First-principles data

YAl$_{3}$O$_{6}$ (yttrium aluminum oxide) (space group R3), +0.75% uniaxial strain along [0001] by HISS → calculated lowest direct band-gap energy E$_{dir}$ 8.188 eV, E$_{strain}$ 0.479 meV per atom, uniaxial stress (+ tensile, − compressive) 2.248 GPa